Calculated properties

formula	space group	theory	highest polar longitudinal frequency [cm-1]
Ca5Se4S	Immm	r2SCAN and r2SCAN+rVV10	302